Q: What does r2SCAN+D3(BJ)-ATM give for ZrPtS4 (zirconium platinum sulfide) (P2/c, monoclinic) (at 2 GPa)?
A: The electron band mass is 0.98 m_0.

Task: estimate the DFT-r2SCAN result for hexagonal GaP.
Answer: electron band mass 0.19 m_0
Experimentally, GaP (zincblende, F-43m) has an electron mass of 0.35 m_e (X minimum).

Task: estimate the PBE+D3(BJ) result for GaS (gallium sulfide) (P6_3mc, hexagonal) (+3.38% shear strain between [1-100] and [11-20]).
Answer: electron band mass 0.46 m_0

Q: What does TPSS give for InAl5N6 (P3m1) (on the lattice of InGa5N6)?
A: The electron band mass is 0.27 m_0.

Task: estimate the DFT (LDA) result for InPS4 (I-4, tetragonal) (+2% uniaxial strain along [100]).
Answer: electron band mass 0.42 m_0

Task: estimate the mBJ result for Cs3Ca2Cl7 (cesium calcium chloride) (I4/mmm, tetragonal) (on the lattice of Rb3Ca2Cl7).
Answer: electron band mass 0.90 m_0

Q: What does DFT-PBE give for Mg3Zn3Ga4N8 (C2) (on the lattice of Mg3Zn3Al4N8)?
A: The electron band mass is 0.15 m_0.

Q: What does DFT-r2SCAN give for Sc3GaO6 (R3) (+3% biaxial strain in the (11-20) plane)?
A: The electron band mass is 1.73 m_0.